Calculated properties

OH-terminated α-cristobalite SiO2(101) with 4.9 single Si-OH groups per nm², band of the antisymmetric deformation of CH3 bonded to Si (6 modes per cell) at the reacting site after the step Hf-O-H* + SiMe3(NMe2) → Hf-O-SiMe3* + HNMe2 (earlier: HfCl4 binds at O-H and loses Cl as HCl, then H2O replaces the grafted group's Cl with OH, releasing HCl (three times)), 1.6 nm² cell / DFT (PBEsol) (remark: not checked against measurements; another conformer than in r2SCAN+rVV10; a dipole slope is far from the other methods'; the product may have lower forms; rough, from few k-points) / integrated IR absorption intensity per cell, summed over both in-plane polarisations 13 km/mol
pristine Ir(111), band of the bend of CH bonded to two C and Ir (mixed with the C-C stretch of CH bonded to two C and Ir; the 4th highest in wavenumber of 5 such; 4 modes per cell) at the reacting site before the step C5H5* + H* → CpH (earlier: CpH dissociates at a bond to H), 1.0 nm² cell / DFT (PBEsol) (remark: not checked against measurements) / IR intensity per cell from the dynamic dipole normal to the surface 0.2 km/mol
Si(100)-(2×1), with one H on each dimer atom, band of the antisymmetric C-H stretch of CH3 bonded to O (the higher in wavenumber of 2 such; 2 modes per cell) at the reacting site after the step Si-H* + Si(nPr)(OMe)3 → Si-Si(nPr)(OMe)2* + MeOH, 1.2 nm² cell / DFT (PBEsol) (remark: not checked against measurements; the product may have lower forms) / IR intensity per cell from the dynamic dipole normal to the surface 1.6 km/mol
zinc-blende ZnS(110), with one H2S for each top Zn, a third of them split into SH and H, band of the S-H stretch of SH bonded to Zn (mixed with the free S-H stretch of hydrogen-bonded SH2 bonded to Zn; one mode per cell), 1.2 nm² cell / DFT (PBEsol) (remark: not checked against measurements; rough, from few k-points) / integrated IR absorption intensity per cell, summed over both in-plane polarisations 13 km/mol